{"formula": "α-YSF", "sg": "P4/nmm, #129", "xc": "r2SCAN meta-GGA", "mean Bader charge (Y) [e]": 2.16, "mean Bader charge (S) [e]": -1.31, "mean Bader charge (F) [e]": -0.85}
{"formula": "ordered Mg0.75Hg0.25S", "sg": "P-43m, #215", "xc": "r2SCAN meta-GGA", "elastic constant (C11) [GPa]": 73.5, "elastic constant (C12) [GPa]": 52.2, "elastic constant (C44) [GPa]": 28.7}